{"compound": "orthorhombic AlBN₂", "space_group": "Amm2", "method": "LDA", "remark": "doubtful: it relaxed to a cell whose proportions differ from the given one's by over 8%", "mixing energy relative to BN and AlN in the P6̄m2 structure [meV per atom]": 213.2}